Computed values

[HSE06] missing O atom near the interface of amorphous SiO2 with amorphous InGaZnO4, in the amorphous SiO2, 5.6 Å away from interface 2 (remark: one site in one model; this method missed its lab check): thermodynamic charge-state transition energy (+2/0) measured from the valence band top of amorphous InGaZnO4 = 2.31 eV